First-principles data

Q: What does r2SCAN-D4//ωB97X-D3(BJ) give for the reactant complex of the gas-phase oxidative addition MoHCp(CO)2 + CH3CH2I → MoH(C2H5)CpI(CO)2 (singlet) (remark: not checked against measurements)?
A: The enthalpy at 298 K relative to the separated reactants is -106.4 kJ/mol.